First-principles data

trigonal BaSn2 intermetallic in P-3m1, No. 164, element: Sn; DFT (r2SCAN); ¹¹⁹Sn ΔδIS (max − min over sites): 0.00 mm/s; ¹¹⁹Sn quadrupole splitting: 0.73 mm/s